DFT results

cubic rocksalt (B1) Al0.75Sc0.25N with 8.33% gallium substitution on the cation sublattice, stress-free, one quasi-random Al32Sc12Ga4N48 cell
functional: r2SCAN meta-GGA
cell length a: 4.189 Å

Pt2B (No. 194)
functional: r2SCAN meta-GGA
remark: the lattice has imaginary phonons at 295 K in one or more functionals
cell length a: 2.928 Å
cell length c: 10.334 Å

wurtzite Al0.75Sc0.25N with zirconium substituted on 6.25% of cation sites and a compensating cation-vacancy concentration of 2.08% of cation sites, (0001) film at +3% biaxial strain, one quasi-random Al32Sc12Zr3N48 cell
functional: GGA-PBEsol
remark: not checked against measurements
cell length a: 3.382 Å
cell length c: 4.673 Å

a random bcc W0.25Mo0.75 alloy
functional: r2SCAN meta-GGA
unit cell parameter a: 3.154 Å
average Mo-Mo bond length, d_avg: 2.731 Å
mean Mo-W bond distance: 2.732 Å
average W-W bond length, d_avg: 2.737 Å